{"formula": "tetragonal BaPb2F5I(100) surface", "sg": "P4/nmm", "case": "6.0 Å thick layer", "xc": "HSE06", "computed minimum direct energy gap [eV]": 4.496}
{"formula": "trigonal CsRbPtC2", "sg": "P3m1", "xc": "GW (G₀W₀@r2SCAN)", "computed minimum direct energy gap [eV]": 1.944}
{"formula": "monoclinic Al3B2P4As", "sg": "Cm", "xc": "r2SCAN-L", "computed minimum direct energy gap [eV]": 0.916}
{"formula": "monoclinic Hf2ZrS4Se2", "sg": "Cm", "case": "atomically thin sheet, 1 monolayer", "xc": "HSE06+D3", "computed minimum direct energy gap [eV]": 1.723, "mh* (harmonic average over directions) [m_0]": 0.235}
{"formula": "In2GaP2Sb", "sg": "Cm", "case": "(010) surface, 6.3 Å film", "xc": "HSE12s", "computed minimum direct energy gap [eV]": 1.257}
{"formula": "hexagonal FrYO2", "sg": "P6_3/mmc", "xc": "BEEF-vdW", "computed minimum direct energy gap [eV]": 3.107}
{"formula": "monoclinic InGa2PSb2", "sg": "Cm", "xc": "r2SCAN", "remark": "doubtful: the gap is so narrow that the bands may be crossed or inverted", "computed minimum direct energy gap [eV]": 0.109}
{"formula": "rhombohedral CdHg2Zn2Se5(11-20) surface", "sg": "R3m", "case": "4.2 Å thick layer", "xc": "HSE06", "computed minimum direct energy gap [eV]": 2.512}
{"formula": "AsP5", "sg": "Cm", "case": "sheet, 1 layer", "xc": "HSE06+D3", "computed minimum direct energy gap [eV]": 1.612}
{"formula": "monoclinic Sn3GeSi2(010) surface", "sg": "Cm", "case": "6.4 Å thick hydrogen-passivated film", "xc": "HSE06", "computed minimum direct energy gap [eV]": 1.870}
{"formula": "monoclinic CsAsH2(010) surface", "sg": "Cm", "case": "11.9 Å thick layer", "xc": "r2SCAN", "computed minimum direct energy gap [eV]": 2.373}
{"formula": "BaCaAu2As2", "sg": "P-3m1", "case": "(11-20) surface, 6.7 Å film", "xc": "HSE06", "computed minimum direct energy gap [eV]": 0.216}